{"compound": "NdNi2Si2", "space_group": "I4/mmm", "system": "(100) surface, 4.0 Å film", "method": "DFT (PBEsol)", "surface energy [J/m2]": 1.69}